Relaxed structures from a DFT study of a free-standing (001) film of 6 cation layers cut from antipolar orthorhombic (Pbca) Hf0.5Zr0.5O2; indexed on a 10.0 × 5.2 × 5.1 Å cell, Hf and Zr in alternate planes, bare, doped with 1 Ti for Hf per 53 Å² cell

They can include metastable forms, forms that only their symmetry keeps from distorting, and reference structures, such as a clean host or a free molecule. Many lattices were held, and may come from another functional. Learned potentials proposed many of the starting structures, and made any amorphous part.

A film (11 Hf, 48 O, 1 Ti and 12 Zr atoms), relaxed in r2SCAN+rVV10:
72
Lattice="5.238 0 0 0 10.0239 0 0 0 29" pbc="T T F"
O 4.216 0.016 7.018
O 1.539 5.057 7.027
O 1.824 1.933 7.668
O 4.452 3.097 7.754
Hf 0 1.337 8.19
Zr 2.59 3.689 8.15
Zr 3.022 9.022 8.217
Hf 0.404 6.068 8.281
O 4.582 7.865 8.743
O 1.956 7.204 8.816
O 3.946 5.267 9.318
O 1.328 9.837 9.29
O 3.859 0.284 9.52
O 1.251 4.774 9.543
O 0.564 2.084 10.185
O 3.16 2.94 10.21
Hf 2.362 1.165 10.739
Zr 4.97 3.845 10.725
Hf 2.494 6.18 10.676
Zr 5.116 8.852 10.664
O 0.687 7.104 11.313
O 3.3 7.94 11.278
O 1.256 9.794 11.938
O 3.988 0.245 11.966
O 1.373 4.805 11.991
O 3.883 5.278 11.961
O 1.944 2.075 12.649
O 4.574 2.935 12.671
Hf 0.209 6.155 13.217
Zr 2.824 8.865 13.209
Hf 0.155 1.155 13.256
Zr 2.772 3.848 13.259
O 4.61 7.926 13.812
O 1.977 7.111 13.852
O 3.863 0.241 14.502
O 1.246 4.802 14.532
O 3.981 5.258 14.497
O 1.36 9.813 14.469
O 0.623 2.097 15.152
O 3.235 2.918 15.185
Zr 5.076 8.856 15.738
Hf 2.395 1.146 15.777
Zr 5.017 3.857 15.793
Hf 2.452 6.166 15.752
O 3.282 7.94 16.342
O 0.67 7.091 16.369
O 3.96 0.261 17.033
O 3.856 5.259 17.039
O 1.236 9.813 17.001
O 1.347 4.787 17.074
O 1.912 2.098 17.661
O 4.539 2.932 17.718
Hf 0.109 1.168 18.305
Zr 2.722 3.832 18.341
Hf 0.254 6.177 18.279
Zr 2.883 8.866 18.284
O 2.061 7.1 18.836
O 4.711 7.963 18.826
O 1.36 9.816 19.431
O 3.995 5.273 19.483
O 3.87 0.265 19.683
O 1.275 4.832 19.742
O 0.683 2.163 20.146
O 3.25 2.808 20.23
Ti 2.169 1.084 20.57
Zr 4.814 3.945 20.773
Hf 2.654 6.343 20.826
Zr 0.063 8.749 20.833
O 3.512 8.053 21.273
O 0.878 7.064 21.369
O 1.376 0.197 21.865
O 3.68 5.004 21.982

A film (11 Hf, 48 O, 1 Ti and 12 Zr atoms), relaxed in r2SCAN+rVV10:
72
Lattice="5.238 0 0 0 10.0239 0 0 0 29" pbc="T T F"
O 4.208 0.01 7.021
O 1.528 5.049 7.025
O 1.816 1.926 7.67
O 4.443 3.09 7.757
Hf 5.23 1.331 8.193
Zr 2.58 3.683 8.151
Zr 3.014 9.017 8.22
Hf 0.395 6.063 8.28
O 4.574 7.861 8.747
O 1.949 7.199 8.812
O 3.937 5.262 9.314
O 1.32 9.831 9.297
O 3.851 0.279 9.525
O 1.242 4.769 9.541
O 0.556 2.078 10.187
O 3.151 2.935 10.213
Hf 2.353 1.16 10.743
Zr 4.962 3.84 10.723
Hf 2.487 6.177 10.673
Zr 5.106 8.85 10.669
O 0.678 7.1 11.308
O 3.292 7.937 11.283
O 1.247 9.788 11.946
O 3.98 0.241 11.975
O 1.365 4.802 11.985
O 3.875 5.272 11.954
O 1.935 2.069 12.65
O 4.568 2.93 12.675
Hf 0.198 6.154 13.209
Zr 2.819 8.865 13.217
Hf 0.149 1.151 13.264
Zr 2.762 3.844 13.253
O 1.968 7.108 13.844
O 4.602 7.922 13.82
O 3.858 0.24 14.517
O 1.235 4.801 14.519
O 3.97 5.253 14.483
O 1.356 9.808 14.483
O 0.621 2.091 15.156
O 3.219 2.914 15.186
Hf 2.444 6.166 15.736
Hf 2.389 1.14 15.794
Zr 5.007 3.853 15.779
Zr 5.069 8.857 15.753
O 3.271 7.938 16.346
O 0.672 7.096 16.374
O 1.339 4.785 17.049
O 3.851 5.259 17.015
O 1.224 9.811 17.022
O 3.951 0.255 17.058
O 1.907 2.082 17.691
O 4.532 2.919 17.693
Hf 0.098 1.171 18.332
Zr 2.716 3.842 18.31
Hf 0.253 6.168 18.276
Zr 2.877 8.847 18.293
O 4.688 7.936 18.83
O 2.056 7.085 18.865
O 3.983 5.244 19.44
O 1.365 9.809 19.465
O 3.895 0.239 19.717
O 1.226 4.798 19.711
O 0.626 2.231 20.175
O 3.283 2.881 20.198
Ti 4.796 3.957 20.576
Hf 2.205 1.118 20.706
Zr 2.687 6.296 20.856
Zr 0.086 8.71 20.878
O 3.51 7.996 21.336
O 0.924 7.012 21.383
O 4.017 4.856 21.875
O 1.145 0.064 21.979

A film (11 Hf, 48 O, 1 Ti and 12 Zr atoms), relaxed in r2SCAN+rVV10:
72
Lattice="5.238 0 0 0 10.0239 0 0 0 28.9" pbc="T T F"
O 4.23 0.006 6.983
O 1.551 5.044 6.992
O 1.839 1.921 7.638
O 4.466 3.086 7.72
Zr 2.603 3.678 8.116
Hf 0.013 1.325 8.156
Hf 0.417 6.057 8.246
Zr 3.034 9.011 8.18
O 4.595 7.854 8.706
O 1.969 7.193 8.778
O 3.959 5.256 9.282
O 1.34 9.826 9.256
O 3.871 0.273 9.483
O 1.264 4.763 9.508
O 0.575 2.073 10.153
O 3.172 2.93 10.176
Hf 2.507 6.17 10.64
Zr 5.129 8.842 10.629
Hf 2.375 1.154 10.703
Zr 4.982 3.836 10.689
O 3.311 7.932 11.239
O 0.698 7.092 11.273
O 4.001 0.235 11.928
O 3.894 5.268 11.924
O 1.268 9.784 11.903
O 1.384 4.794 11.955
O 1.957 2.065 12.617
O 4.585 2.927 12.639
Hf 0.166 1.146 13.218
Zr 2.783 3.84 13.223
Hf 0.221 6.146 13.18
Zr 2.835 8.854 13.172
O 1.993 7.094 13.806
O 4.628 7.922 13.763
O 1.371 9.804 14.433
O 3.873 0.236 14.459
O 1.257 4.789 14.497
O 3.993 5.247 14.46
O 0.634 2.087 15.122
O 3.243 2.911 15.159
Hf 2.407 1.139 15.739
Hf 2.461 6.152 15.714
Zr 5.087 8.849 15.693
Zr 5.029 3.848 15.76
O 0.669 7.072 16.308
O 3.28 7.942 16.262
O 3.978 0.258 16.98
O 1.353 4.764 17.04
O 3.864 5.241 16.998
O 1.248 9.807 16.965
O 1.924 2.076 17.654
O 4.549 2.915 17.709
Hf 0.26 6.185 18.228
Zr 2.882 8.856 18.21
Hf 0.115 1.141 18.285
Zr 2.728 3.817 18.309
O 2.1 7.055 18.715
O 4.702 7.958 18.732
O 3.998 5.283 19.433
O 1.331 9.714 19.413
O 3.879 0.248 19.595
O 1.287 4.839 19.721
O 0.673 2.15 20.167
O 3.258 2.823 20.238
Zr 2.182 0.951 20.712
Zr 4.813 3.978 20.734
Hf 2.657 6.4 20.717
Ti 5.233 8.694 20.712
O 0.836 7.157 21.137
O 3.517 8.149 21.159
O 0.863 9.923 21.831
O 3.671 5.084 21.917

A film (11 Hf, 48 O, 1 Ti and 12 Zr atoms), relaxed in r2SCAN+rVV10:
72
Lattice="5.238 0 0 0 10.0239 0 0 0 29.1" pbc="T T F"
O 4.287 0.005 7.014
O 1.602 5.046 7.013
O 1.894 1.922 7.656
O 4.52 3.085 7.75
Zr 2.656 3.68 8.139
Hf 0.071 1.326 8.183
Zr 3.092 9.014 8.213
Hf 0.471 6.061 8.268
O 4.649 7.858 8.746
O 2.028 7.197 8.798
O 4.013 5.259 9.3
O 1.399 9.826 9.288
O 3.93 0.275 9.521
O 1.32 4.766 9.525
O 0.633 2.073 10.172
O 3.226 2.931 10.2
Hf 2.428 1.155 10.733
Zr 5.041 3.836 10.705
Hf 2.564 6.179 10.658
Zr 5.18 8.851 10.666
O 0.75 7.096 11.285
O 3.371 7.93 11.296
O 3.95 5.268 11.936
O 1.325 9.785 11.939
O 4.053 0.24 11.978
O 1.444 4.806 11.965
O 2.01 2.069 12.629
O 4.649 2.928 12.649
Zr 2.845 3.837 13.229
Hf 0.255 6.164 13.177
Zr 2.913 8.876 13.236
Hf 0.232 1.147 13.252
O 2.016 7.122 13.84
O 4.681 7.923 13.834
O 3.944 0.258 14.538
O 1.296 4.81 14.489
O 4.046 5.261 14.471
O 1.424 9.808 14.472
O 0.722 2.108 15.128
O 3.323 2.924 15.138
Hf 2.5 6.159 15.666
Hf 2.458 1.159 15.82
Zr 5.088 3.817 15.762
Zr 5.176 8.935 15.803
O 3.418 7.882 16.286
O 0.878 7.217 16.57
O 1.402 4.85 16.998
O 3.904 5.318 17.011
O 1.382 9.785 17.003
O 4.011 0.211 17.089
O 2.367 2.144 17.634
O 4.728 3.042 17.709
Zr 2.674 8.676 18.109
Zr 2.782 3.952 18.287
Hf 0.198 6.096 18.265
Ti 4.198 1.428 18.56
O 4.478 7.841 18.841
O 1.657 7.321 19.309
O 0.486 1.02 19.353
O 3.091 0.081 19.546
O 1.273 4.715 19.587
O 3.932 5.318 19.558
O 3.46 2.652 20.036
Hf 1.764 1.143 20.777
Zr 5.173 8.083 20.837
Zr 4.888 4.038 21.018
Hf 2.479 6.059 20.981
O 3.391 7.722 21.508
O 0.572 6.278 21.571
O 0.929 9.599 21.614
O 0.885 2.67 21.683
O 3.413 4.714 22.087

A film (11 Hf, 48 O, 1 Ti and 12 Zr atoms), relaxed in r2SCAN+rVV10:
72
Lattice="5.238 0 0 0 10.0239 0 0 0 28.9" pbc="T T F"
O 4.191 0.007 6.996
O 1.51 5.047 7
O 1.799 1.924 7.645
O 4.425 3.087 7.73
Zr 2.562 3.681 8.125
Hf 5.212 1.329 8.166
Zr 2.996 9.014 8.193
Hf 0.377 6.06 8.254
O 4.556 7.858 8.72
O 1.93 7.197 8.788
O 3.92 5.26 9.288
O 1.302 9.828 9.266
O 3.834 0.276 9.499
O 1.226 4.767 9.515
O 0.538 2.076 10.159
O 3.134 2.934 10.186
Hf 2.469 6.175 10.649
Zr 5.088 8.848 10.64
Hf 2.334 1.159 10.713
Zr 4.945 3.839 10.698
O 0.66 7.1 11.286
O 3.275 7.935 11.255
O 3.859 5.271 11.928
O 1.229 9.787 11.913
O 3.963 0.239 11.954
O 1.348 4.8 11.958
O 1.919 2.066 12.618
O 4.554 2.929 12.648
Hf 0.139 1.147 13.238
Zr 2.746 3.838 13.227
Hf 0.181 6.16 13.185
Zr 2.798 8.871 13.187
O 1.954 7.11 13.814
O 4.565 7.915 13.811
O 1.338 9.799 14.448
O 3.847 0.24 14.508
O 1.224 4.805 14.486
O 3.953 5.252 14.454
O 0.613 2.093 15.115
O 3.213 2.91 15.16
Zr 5.005 3.847 15.735
Hf 2.438 6.177 15.698
Zr 5.027 8.872 15.744
Hf 2.371 1.125 15.781
O 0.63 7.087 16.296
O 3.212 7.96 16.385
O 1.356 4.806 17.003
O 3.861 5.268 16.984
O 1.148 9.844 16.957
O 3.854 0.213 17.092
O 1.928 2.115 17.637
O 4.57 2.929 17.654
Hf 0.271 6.192 18.191
Ti 2.965 8.768 18.226
Zr 0.11 1.151 18.295
Zr 2.75 3.841 18.266
O 2.053 7.218 18.728
O 4.61 7.972 18.704
O 1.512 9.745 19.346
O 4.026 5.323 19.413
O 1.331 4.851 19.612
O 4.012 0.202 19.712
O 3.338 2.841 20.146
O 0.727 2.19 20.157
Hf 2.293 1.02 20.628
Zr 4.885 4.002 20.692
Hf 2.694 6.359 20.761
Zr 0.086 8.71 20.783
O 0.847 6.928 21.21
O 3.508 8.059 21.29
O 1.161 0.012 21.888
O 3.681 4.997 21.904

A film (11 Hf, 48 O, 1 Ti and 12 Zr atoms), relaxed in r2SCAN+rVV10:
72
Lattice="5.238 0 0 0 10.0239 0 0 0 28.9" pbc="T T F"
O 1.558 5.029 6.994
O 4.237 10.014 6.986
O 1.846 1.907 7.643
O 4.474 3.071 7.721
Zr 2.611 3.665 8.119
Hf 0.02 1.311 8.159
Hf 0.424 6.041 8.248
Zr 3.042 8.996 8.184
O 4.602 7.838 8.709
O 1.976 7.177 8.782
O 3.966 5.241 9.285
O 1.347 9.809 9.258
O 3.879 0.257 9.488
O 1.271 4.747 9.51
O 0.58 2.056 10.156
O 3.179 2.914 10.179
Hf 2.513 6.155 10.643
Zr 5.135 8.826 10.633
Hf 2.38 1.138 10.705
Zr 4.989 3.82 10.693
O 3.319 7.914 11.245
O 0.705 7.076 11.276
O 4.005 0.218 11.936
O 3.9 5.25 11.927
O 1.276 9.766 11.906
O 1.39 4.778 11.956
O 1.962 2.049 12.611
O 4.591 2.909 12.646
Hf 0.176 1.126 13.22
Zr 2.785 3.821 13.222
Hf 0.224 6.136 13.181
Zr 2.847 8.839 13.181
O 2.003 7.074 13.809
O 4.635 7.909 13.77
O 1.38 9.785 14.437
O 3.881 0.219 14.478
O 1.26 4.774 14.492
O 3.997 5.229 14.46
O 0.652 2.074 15.102
O 3.243 2.892 15.167
Zr 5.036 3.819 15.738
Hf 2.463 6.138 15.712
Zr 5.093 8.846 15.717
Hf 2.407 1.115 15.755
O 0.663 7.043 16.295
O 3.275 7.932 16.275
O 4.02 0.263 17.017
O 1.337 4.73 17.027
O 3.855 5.17 16.993
O 1.248 9.807 16.96
O 1.861 2.036 17.671
O 4.534 2.776 17.694
Ti 0.105 1.184 18.235
Hf 0.247 6.162 18.212
Zr 2.885 8.867 18.225
Zr 2.703 3.789 18.303
O 2.053 7.07 18.727
O 4.682 7.926 18.718
O 1.315 9.777 19.347
O 3.977 5.262 19.412
O 3.908 0.289 19.564
O 1.272 4.813 19.665
O 0.589 2.173 20.016
O 3.21 2.869 20.228
Hf 2.162 1.068 20.574
Zr 4.803 4.002 20.729
Hf 2.596 6.365 20.726
Zr 0.003 8.738 20.745
O 3.36 8.148 21.11
O 0.772 6.977 21.232
O 1.05 0.086 21.866
O 3.633 5.056 21.914

A film (11 Hf, 48 O, 1 Ti and 12 Zr atoms), relaxed in r2SCAN+rVV10:
72
Lattice="5.238 0 0 0 10.0239 0 0 0 29" pbc="T T F"
O 1.573 4.945 6.991
O 4.248 9.931 6.977
O 1.857 1.824 7.634
O 4.488 2.986 7.728
Zr 2.623 3.578 8.116
Hf 0.033 1.222 8.155
Hf 0.435 5.95 8.247
Zr 3.053 8.906 8.17
O 4.614 7.748 8.689
O 1.984 7.088 8.786
O 1.361 9.722 9.242
O 3.976 5.153 9.289
O 3.891 0.163 9.474
O 1.282 4.652 9.507
O 0.595 1.961 10.164
O 3.187 2.823 10.177
Hf 2.518 6.052 10.647
Zr 5.158 8.728 10.613
Hf 2.403 1.042 10.7
Zr 4.997 3.727 10.692
O 3.336 7.816 11.228
O 0.713 6.979 11.272
O 4.029 0.117 11.909
O 3.908 5.157 11.933
O 1.296 9.672 11.885
O 1.391 4.673 11.958
O 1.993 1.939 12.638
O 4.6 2.814 12.635
Hf 0.187 1.037 13.188
Zr 2.792 3.744 13.233
Hf 0.232 6.038 13.195
Zr 2.869 8.699 13.152
O 2.035 6.948 13.758
O 4.652 7.812 13.775
O 3.914 0.117 14.415
O 1.38 9.662 14.407
O 1.271 4.69 14.511
O 4.001 5.13 14.473
O 0.672 2.005 15.129
O 3.251 2.793 15.147
Hf 2.453 0.98 15.581
Hf 2.478 6.086 15.716
Zr 5.035 3.754 15.781
Zr 5.067 8.766 15.771
O 0.655 6.971 16.204
O 3.219 7.936 16.189
O 3.92 0.254 16.947
O 3.899 5.187 17.004
O 1.235 9.992 16.961
O 1.369 4.669 17.069
O 4.404 2.731 17.651
Ti 0.001 1.09 18.178
Hf 0.236 6.196 18.182
Zr 2.874 8.933 18.332
Zr 2.804 3.922 18.482
O 4.768 8.086 18.45
O 2.04 7.125 18.586
O 1.511 2.276 18.716
O 1.33 9.965 19.378
O 4.056 0.531 19.492
O 3.976 5.438 19.458
O 1.278 4.972 19.697
O 3.457 3.048 20.353
Hf 1.986 1.542 20.643
O 3.271 8.364 20.614
Hf 2.521 6.511 20.676
Zr 0.044 8.929 20.673
Zr 4.864 4.349 21.048
O 0.676 7.102 21.184
O 0.874 2.887 21.515
O 0.974 0.194 21.809
O 3.519 5.443 22.023

A film (11 Hf, 48 O, 1 Ti and 12 Zr atoms), relaxed in r2SCAN+rVV10:
72
Lattice="5.238 0 0 0 10.0239 0 0 0 28.9" pbc="T T F"
O 4.233 0 7.001
O 1.552 5.041 7.008
O 1.84 1.916 7.656
O 4.468 3.079 7.747
Zr 2.603 3.675 8.135
Hf 0.016 1.318 8.176
Zr 3.035 9.007 8.194
Hf 0.416 6.051 8.263
O 4.592 7.848 8.724
O 1.969 7.19 8.799
O 3.956 5.249 9.294
O 1.341 9.818 9.272
O 3.869 0.264 9.504
O 1.263 4.754 9.52
O 0.573 2.058 10.174
O 3.165 2.922 10.201
Zr 5.129 8.839 10.644
Hf 2.372 1.143 10.725
Zr 4.982 3.825 10.704
Hf 2.508 6.166 10.657
O 0.696 7.087 11.281
O 3.33 7.913 11.284
O 3.898 5.257 11.929
O 1.271 9.767 11.922
O 3.995 0.223 11.952
O 1.38 4.787 11.957
O 1.956 2.038 12.645
O 4.581 2.911 12.653
Hf 0.158 1.115 13.243
Zr 2.774 3.83 13.219
Hf 0.208 6.165 13.18
Zr 2.849 8.853 13.215
O 2.019 7.076 13.771
O 4.657 7.934 13.855
O 3.974 5.253 14.448
O 3.897 0.201 14.498
O 1.24 4.814 14.482
O 1.334 9.748 14.461
O 0.612 2.094 15.107
O 3.215 2.92 15.152
Zr 2.382 1.111 15.726
Zr 5.012 3.851 15.727
Hf 2.458 6.199 15.669
Ti 5.056 8.828 15.702
O 3.363 7.975 16.23
O 0.669 7.22 16.251
O 1.141 9.774 16.919
O 3.949 0.231 16.98
O 1.342 4.834 16.98
O 3.862 5.283 16.96
O 1.902 2.069 17.652
O 4.531 2.933 17.655
Hf 0.083 1.15 18.245
Hf 0.223 6.191 18.191
Zr 2.873 8.86 18.197
Zr 2.711 3.844 18.253
O 2.036 7.093 18.71
O 4.656 7.94 18.759
O 3.967 5.291 19.396
O 1.339 9.782 19.376
O 3.88 0.25 19.614
O 1.255 4.827 19.619
O 0.616 2.188 20.127
O 3.232 2.861 20.169
Hf 2.178 1.06 20.637
Zr 4.806 4.003 20.699
Hf 2.6 6.351 20.726
Zr 5.235 8.701 20.787
O 0.771 6.942 21.238
O 3.378 8.103 21.198
O 1.062 0.043 21.899
O 3.611 5.026 21.897
